First-principles data

Calculations on neutral V_Pt in cesium hexachloroplatinate(IV) (Fm-3m) (periodic cell with 36 atoms) with HSE06@PBE yield a computed energy gap between occupied and unoccupied states of 1.888 eV. With HSE06@PBE, we obtain for N_O (site 3 of 4) in zinc metasilicate (Imm2) (1 in every 30 substituted) a computed energy gap between occupied and unoccupied states of 2.588 eV, a total spin magnetic moment of the cell of 1 μ_B and a largest on-site spin moment of 0.252 μ_B. Calculations on Si_As (site 1 of 5) in Ga2In4As5Sb (P3m1) (doped with 20% silicon) with DFT (r2SCAN) yield a computed energy gap between occupied and unoccupied states of 0.000 eV. With DFT (PBE), we obtain for neutral Se_C in ZnGeCSe (I212121) (periodic cell with 32 atoms) a computed energy gap between occupied and unoccupied states of 0.000 eV. With revPBE+D3(BJ), we obtain for Pb_In (site 1 of 5) in ordered InP0.8As0.2 (R3m) (doped with 5% lead) a computed energy gap between occupied and unoccupied states of 0.000 eV. With r²SCAN+D3(BJ), we obtain for Bi_Se in ordered SnS1.5Se0.5 (R-3m) (1 in every 4 substituted) (remark: doubtful: the moment doesn't fit the electron count, so bands are partly filled on this k-mesh) a computed energy gap between occupied and unoccupied states of 0.000 eV. With DFT (r2SCAN), we obtain for neutral V_Ge (site 8 of 8) in SiGe2 (P3m1) (periodic cell with 36 atoms) a computed energy gap between occupied and unoccupied states of 0.000 eV. With BLYP, we obtain for Sb_Ge (site 2 of 5) in ordered Sn0.2Si0.3Ge0.5 (Cm) (1 in every 15 substituted) a computed energy gap between occupied and unoccupied states of 0.000 eV.